First-principles data

Formula & Case & Method & Remark & Segregation energy from a substitutional site in bulk Rh (negative if bound) [eV] \\
\hline
molybdenum solute at the Σ7 CSL symmetric tilt boundary (321)[1̄11] in fcc rhodium & on a Rh site at a distance of 3.4 Å from the grain boundary plane, 1 solute atom per 0.81 nm² of boundary & r2SCAN meta-GGA & this method missed its lab check & 0.08 \\